Compound & Symmetry & Case & Theory & Remark & V_rel (q = +1, EF = VBM) [Å^3] & Relaxation volume in charge state +1 with the Fermi level at the conduction band minimum [Å^3] \\
\hline
4H-SiC & P63mc & interstitial B, in the lowest form on its migration path & HSE06 & not checked against measurements & 2.4 & 2.8 \\